DFT results

decomposition of adsorbed SiH2I2 to adsorbed SiH2I and adsorbed I on silicon-terminated C54 TiSi2(111) with 17.6 preadsorbed titanium atoms per square nanometer, 1.36 nm² cell / rev-vdW-DF2 (remark: this method missed its lab check on clean surfaces' barriers; no saddle, as the path falls straight to the products; a reactant or product has no intact minimum; further bonds break past the saddle) / highest energy on the proposed pathway, relative to the vapour-phase reactant: -1.02 eV
the reaction RuOF4* → RuF4* + O* on Ru(0001) precovered with 13.8 Al per nm², 1.02 nm² cell / optB88-vdW//rev-vdW-DF2 (remark: the same calculation in rev-vdW-DF2 missed its lab check on clean surfaces' barriers; no saddle, as the path falls straight to the products; further bonds break past the saddle; the top lies below the separated reactants or products) / highest energy on the proposed pathway, relative to the vapour-phase reactant: -8.16 eV
reaction I2* → 2 I* on N-terminated ε-TaN(10-11) / optB88-vdW//rev-vdW-DF2 (remark: the same calculation in rev-vdW-DF2 missed its lab check; no saddle, as the path falls straight to the products; a reactant or product has no intact minimum) / highest energy on the proposed pathway, relative to the vapour-phase reactant: -1.13 eV
the reaction Al(C2H5)3* → Al(C2H5)2* + C2H5* on Al/Co-terminated CoAl(110) precovered with 17.6 Co per nm², 0.91 nm² cell / r2SCAN+rVV10//rev-vdW-DF2 (remark: the same calculation in rev-vdW-DF2 missed its lab check on clean surfaces' barriers; the barrier may be far too high, as the path may not begin at the reactant's lowest pose; the energy of spin polarization is rev-vdW-DF2's; the barrier may be far too high, as the top wasn't joined to the reactant; the barrier may be too low, as DFT didn't follow the whole path; no saddle, as the path falls straight to the products; the slab's lower magnetic state isn't used) / highest energy on the proposed pathway, relative to the vapour-phase reactant: -2.27 eV
reaction CoCp(CO)2* → CoCp(CO)* + CO* on Co/Si-terminated CoSi(100) precovered with 2.6 N(CH3)2 per nm², 1.56 nm² cell / rev-vdW-DF2 (remark: this method missed its lab check on clean surfaces' barriers; no saddle, as the path falls straight to the products) / highest energy on the proposed pathway, relative to the vapour-phase reactant: -1.59 eV
reaction Mo(CH2CHCH2)Cp(CO)2* → Mo(cyclo[CCHCHCHCH])(CH2CHCH2)(CO)2* + H* on Mo(321) precovered with 10.8 NH per nm², 1.67 nm² cell / optB88-vdW//rev-vdW-DF2 (remark: the same calculation in rev-vdW-DF2 missed its lab check on clean surfaces' barriers; the barrier may be far too high, as the top wasn't joined to the reactant; any barrier to entering the layer is left out; no saddle, as the path falls straight to the products) / highest energy on the proposed pathway, relative to the vapour-phase reactant: -0.11 eV
fragmentation of surface-bound Al(C2H5)3 into Al(C2H5)2 and C2H5 adsorbates on Al-terminated Al3Ti(110) after preadsorption of 10.0 × 10¹⁴ Cl atoms/cm², 1.4 nm² cell / RPBE//rev-vdW-DF2 (remark: the layer has a lower arrangement that the search missed; the surface itself rearranges; may include a further rebuilding of the surface; no saddle was found on the path) / highest energy on the proposed pathway, relative to the vapour-phase reactant: 0.91 eV
the reaction Sc(Me-amd)Cp2* → Sc(Me-amd)(Cp)* + (Cp)* on Al/Sc-terminated Al3Sc(111) precovered with 6.9 H per nm², 2.03 nm² cell, Me-amd: N,N'-dimethylacetamidinate / rev-vdW-DF2 (remark: this method missed its lab check on clean surfaces' barriers; the search may have missed a lower arrangement of the layer; the barrier may be far too high, as the top wasn't joined to the reactant; any barrier to entering the layer is left out; no saddle, as the path falls straight to the products) / highest energy on the proposed pathway, relative to the vapour-phase reactant: -0.27 eV
reaction Cu(P(CH3)3)(acac)* → Cu(P(CH3)3)* + acac* on Al-terminated θ-CuAl2(001) precovered with 2.7 CH3CH(CH2)CH3 per nm², 1.83 nm² cell, acac: acetylacetonate / RPBE//rev-vdW-DF2 (remark: the layer rearranges into a higher form than its reference, and a lower one may exist; the search may have missed a lower arrangement of the layer; no saddle, as the path falls straight to the products; the top lies below the separated reactants or products) / highest energy on the proposed pathway, relative to the vapour-phase reactant: -0.19 eV
reaction Si2H6* → 2 SiH3* on Si-terminated TaSi2(10-12) precovered with 6.5 I per nm², 1.53 nm² cell / RPBE//rev-vdW-DF2 (remark: the surface itself rearranges; the layer rearranges into a higher form than its reference, and a lower one may exist; the search may have missed a lower arrangement of the layer; any barrier to entering the layer is left out; no saddle, and the path may rise further) / highest energy on the proposed pathway, relative to the vapour-phase reactant: 2.96 eV
Al(C2H5)3* dissociation to Al(C2H5)2* + C2H5* on Ni2Al3(10-11)-Al / optB88-vdW//rev-vdW-DF2 (remark: the same calculation in rev-vdW-DF2 missed its lab check; no saddle, as the path falls straight to the products; a reactant or product has no intact minimum) / highest energy on the proposed pathway, relative to the vapour-phase reactant: -1.57 eV
the reaction Rh(acac)(cod)* → Rh(cod)* + acac* on Rh(211) precovered with 7.3 CO per nm², 1.78 nm² cell, acac: acetylacetonate, cod: 1,5-cyclooctadiene / RPBE//rev-vdW-DF2 (remark: no saddle, and the path may rise further) / highest energy on the proposed pathway, relative to the vapour-phase reactant: 2.63 eV
the reaction Al(C2H5)2I* → Al(C2H5)I* + C2H5* on Al-terminated D023-ZrAl3(110) / r2SCAN+rVV10//rev-vdW-DF2 (remark: the same calculation in rev-vdW-DF2 missed its lab check; no saddle, as the path falls straight to the products; a reactant or product has no intact minimum; further bonds break past the saddle) / highest energy on the proposed pathway, relative to the vapour-phase reactant: -1.85 eV
the reaction Br2* → 2 Br* on Al-terminated γ-TiAl(110) / RPBE//rev-vdW-DF2 (remark: no saddle, as the path falls straight to the products; a reactant or product has no intact minimum) / highest energy on the proposed pathway, relative to the vapour-phase reactant: -1.18 eV